DFT results

| crystal | symmetry | functional | remark | ΔHf [eV per atom] |
|---|---|---|---|---|
| Ag8Al | I4/mmm, No. 139 | LAK | doubtful: it includes the strain energy of another functional's geometry | 0.1 |
| Hf2Ni2BiSb | C2/m, No. 12 | N12 | doubtful: it includes the strain energy of another functional's geometry | -0.4 |